Simulation summary

ωB97M(2) with measured sublimation enthalpies and rev-vdW-DF2's formation energy of the solid gives the reaction Ni(EtCp)2(g) + 2 SiH4(g) → NiSi2(s) + 2 cyclo[C(CCH2)CHCHCHCH](g) + 7 H2(g) (remark: the same calculation in ωB97M-V missed its lab check) a reaction enthalpy at 298 K of 4.77 eV. r2SCAN+rVV10//rev-vdW-DF2 gives the reaction Co(NO)* → Co* + NO* on Si-terminated CoSi2(111) precovered with 2.7 Co per nm² (1.12 nm² cell) (remark: the same calculation in rev-vdW-DF2 missed its lab check on clean surfaces' barriers; the program warned about an electronic state) an energy of the transition state less that on the clean surface, both relative to the gas of 0.77 eV.